First-principles data

With optB86b-vdW, we obtain for Pb4Ga2NbVO12 (I4/mmm) (remark: doubtful: it includes the strain energy of another functional's geometry) an energy of mixing from Pb2GaNbO6 and Pb2GaVO6 in the P4/mmm structure of -0.038 meV/atom.